DFT results

| compound | symmetry | theory | electron Frohlich coupling | electron polaron binding [meV] | electron polaron mass [m_e] | mean longitudinal polar phonon [meV] |
|---|---|---|---|---|---|---|
| GeSi₇O₁₆ | No. 152 | r²SCAN | 1.79 | 179 | 0.80 | 98 |